First-principles data

Compound	Space group	Method	Volume per atom [A^3/atom]
CdGa2O4	Cc	SevenNet-l3i5 (machine-learned potential)	14.0